First-principles data

- cubic InP (F-43m), wavelength: 1550: HSE06 with independent particles α at 1550 nm based on the HSE06 electronic structure 0 per μm, electronic contribution to the relative permittivity from HSE06 bands at the independent-particle level 8.35 [lab value: electronic permittivity 9.61 (cubic)]